Calculated properties

We ran r²SCAN on a substitutional Y impurity at the Zr site adjacent to a substitutional Y impurity at the Zr site in ordered Hf₀.₅Zr₀.₅O₂ (Pc) (polar orthorhombic phase, Hf and Zr in alternate (001) planes, charge 0, atom: Y with 8 O at 2.11 to 2.91 Å, part of the defect) and found that its Bader charge of Y (ground state) is 2.24 e.

When Ti on Zr's site next to Y on Zr's site in monoclinic ZrO2 (P21/c) (charge -1, atom: Y with 7 O at 2.17 to 2.36 Å, part of the defect) is calculated with r²SCAN, the Bader charge of Y (ground state) is 2.23 e.

We ran r²SCAN on an Y interstitial in Ta₅N₆ (P6₃/mcm) and found that its Bader charge of Y is 1.86 e, its magnetic moment of Y is 0 μB, its relaxation volume is 13.7 Å³ and its shortest Y-N distance is 2.27 Å.

We ran r²SCAN on an extra Y atom in amorphous sp²-bonded BN (charge +1, mean over cells' lowest sites) (remark: the glass is a bond-switching model) and found that its Bader charge of Y is 2.08 e and its net spin moment is 0.0 μB.

When an added Y atom (bonded to 7 O at 2.14 to 2.48 Å; 2.9 Å into the monoclinic ZrO2(010) from the electrode's outer plane) at Y on Zr's site (2.9 Å into the monoclinic ZrO2(010) from the electrode's outer plane) in a stack of m-ZrO₂(010) with TiN(001) top and bottom electrodes and 5.5 additional O atoms per nm² is calculated with r²SCAN (remark: one small model of the interface), the Bader charge of Y (ground state) is 2.25 e and the gain of electrons on the atom with a core hole (in the bands within about 1 eV of the Fermi level) is 0.17.

We ran r²SCAN on a substitutional Al impurity at the Y site adjacent to a substitutional N impurity at the O site in C-type Y₂O₃ (charge -1, on the Y site with 6 O at 2.25 to 2.33 Å, atom: Y with 5 O at 2.16 to 2.44 Å and 1 N at 2.38 Å, 2.4 Å from the defect) and found that its Bader charge of Y (ground state) is 2.16 e and its change in the Bader charge of Y (from the perfect crystal) is -0.04 e.